Simulation summary

Crystal, System, Functional, Remark, Result
"CoSi2(111) terminating in a Si-Co-Si sandwich layer, without adsorbates", "MoF6 adsorbed, slab cell with a surface area of 1.10 nm²", transition-state theory on r²SCAN+rVV10, not checked against measurements; includes a rearrangement of the surface; the adsorbed molecule has a nearly broken bond, molecular desorption activation energy from the local Arrhenius slope at 250 °C 2.78 eV; log10(ν_des / s⁻¹) for desorption of the intact molecule at 250 °C 16.2; log10 of the molecular desorption rate constant in s⁻¹ at 150 °C -17.0; log10 of the molecular desorption rate constant in s⁻¹ at 250 °C -10.6; log10 of the molecular desorption rate constant in s⁻¹ at 350 °C -6.3; log10 of the molecular desorption rate constant in s⁻¹ at 450 °C -3.3
OH-terminated amorphous SiO2 (4.1 OH nm⁻²), "bis(ethylcyclopentadienyl)ruthenium adsorbed on a full inhibitor layer of octylphosphonic acid (bound by OctPO3H2 + OH* → PC8H18O3* + H2O; 4.1 per nm²), less one molecule per cell,, slab cell with a surface area of 1.45 nm²", transition-state theory on ωB97M-V//r²SCAN+rVV10, not checked against measurements; one patch of a glass that a learned potential made; the reference layer relaxed to a lower form; the slab has a lower form; with estimated vibrations, molecular desorption activation energy from the local Arrhenius slope at 250 °C 0.75 eV; log10 of the molecular desorption rate constant in s⁻¹ at 150 °C 9.3; log10 of the molecular desorption rate constant in s⁻¹ at 250 °C 11.0; log10 of the molecular desorption rate constant in s⁻¹ at 350 °C 12.1
clean (100)-oriented TiN surface, "(dimethylamino)dimethyl(3,3,3-trifluoropropyl)silane adsorbed, slab cell with a surface area of 1.16 nm²", transition-state theory on rev-vdW-DF2//r²SCAN+rVV10, not checked against measurements, molecular desorption activation energy from the local Arrhenius slope at 250 °C 1.01 eV; log10 of the molecular desorption rate constant in s⁻¹ at 150 °C 8.2; log10 of the molecular desorption rate constant in s⁻¹ at 250 °C 10.5; log10 of the molecular desorption rate constant in s⁻¹ at 350 °C 12.1; log10 of the molecular desorption rate constant in s⁻¹ at 450 °C 13.1
OH-terminated amorphous HfO2 (6.7 OH nm⁻²), "tetrakis(dimethylamido)molybdenum adsorbed, slab cell with a surface area of 1.19 nm²", transition-state theory on optB88-vdW//r²SCAN+rVV10, not checked against measurements; a structure isn't fully relaxed; one patch of a glass that a learned potential made, molecular desorption activation energy from the local Arrhenius slope at 250 °C 1.24 eV; log10 of the molecular desorption rate constant in s⁻¹ at 150 °C 8.5; log10 of the molecular desorption rate constant in s⁻¹ at 250 °C 11.4